cubic PtSn15Te16 [Im-3m] was studied in r²SCAN+rVV10, where its bulk modulus equals 47 GPa.

La5Pb2Sb [Pbam] was studied in r²SCAN+rVV10, where its bulk modulus equals 48 GPa.

CsPrZnTe3 [Cmcm] was studied in r²SCAN+rVV10, where its bulk modulus equals 21 GPa.

Sr2CuAl7 [P4mm] was studied in r2SCAN meta-GGA, where its bulk modulus equals 63 GPa.

Within r2SCAN meta-GGA, tetragonal TiRe3 [P4/mmm] is found to have a bulk modulus of 308 GPa.

tetragonal BaAuZn2Ge [I4mm] was studied in r2SCAN meta-GGA, where its bulk modulus equals 64 GPa.

orthorhombic YZr4N6 [Cmcm] was studied in r2SCAN meta-GGA, where its bulk modulus equals 217 GPa.

cubic Sr3Nb4O12 [Im-3] was studied in r²SCAN+rVV10, where its bulk modulus equals 188 GPa.

trigonal Ba3NiTa2O9 [P-3m1] was studied in r2SCAN meta-GGA, where its bulk modulus equals 154 GPa.

Within r2SCAN meta-GGA, monoclinic MoRh16Pt7 [Cm] is found to have a bulk modulus of 280 GPa.

ilmenite-type MnSnO3 was studied in r²SCAN+U, where its bulk modulus equals 159 GPa. Experimentally, MnSnO3 (perovskite, Pnma) has a bulk modulus of 196 GPa (high-pressure phase, extrapolated to zero pressure, diamond-anvil powder XRD).

rhombohedral Ba3SrZn2W2O12 [R3m] was studied in r²SCAN+rVV10, where its bulk modulus equals 151 GPa.

Within r2SCAN meta-GGA, orthorhombic CaPt4Si2 [Pnma] is found to have a bulk modulus of 131 GPa.

Within r2SCAN meta-GGA, tetragonal Co5Ru11 [P4/mmm] is found to have a bulk modulus of 275 GPa.

hexagonal Nb2Fe3Ir [P6_3/mmc] was studied in r2SCAN meta-GGA, where its bulk modulus equals 197 GPa.

Sc3SiSe2 [C2/c] was studied in r2SCAN meta-GGA, where its bulk modulus equals 84 GPa.

tetragonal Nb5Si3 [I4/mcm] was studied in r2SCAN meta-GGA, where its bulk modulus equals 201 GPa.

Within r2SCAN meta-GGA, orthorhombic Ti3WMo2B4 [Amm2] is found to have a bulk modulus of 259 GPa.

monoclinic Co(SCN)2 [C2/m] was studied in r²SCAN+U+rVV10, where its bulk modulus equals 27 GPa.

Within r2SCAN meta-GGA, orthorhombic YRu2B2 [Fddd] is found to have a bulk modulus of 191 GPa.

Within r2SCAN meta-GGA, rhombohedral Rh2Cu3 [R-3m] is found to have a bulk modulus of 202 GPa.

tetragonal Mn6FeZnN2 [P4/mmm] was studied in r2SCAN meta-GGA, where its bulk modulus equals 137 GPa.

Within r²SCAN+rVV10, orthorhombic NaCuHfSe3 [Pnma] is found to have a bulk modulus of 43 GPa.

orthorhombic Sc3In5 [Cmmm] was studied in r2SCAN meta-GGA, where its bulk modulus equals 70 GPa.

Within r2SCAN meta-GGA, Li2SnN2 [I-42d] is found to have a bulk modulus of 87 GPa.

trigonal Rh2Pd13 [P-3m1] was studied in DFT (PBEsol), where its bulk modulus equals 216 GPa.

Within r2SCAN meta-GGA, tetragonal Hf3P [P4_2/n] is found to have a bulk modulus of 146 GPa.

Within r²SCAN+rVV10, monoclinic Pb2ZnO2Cl2 [C2/m] is found to have a bulk modulus of 44 GPa.

orthorhombic Mg2TiIr3 [Cmmm] was studied in r2SCAN meta-GGA, where its bulk modulus equals 186 GPa.

monoclinic ScP3O9 [Cc] was studied in r2SCAN meta-GGA, where its bulk modulus equals 47 GPa.

Y3Al [Pm-3m] was studied in r2SCAN meta-GGA, where its bulk modulus equals 49 GPa.

Within r2SCAN meta-GGA, monoclinic Cu2Nb8O21 [C2/m] is found to have a bulk modulus of 225 GPa.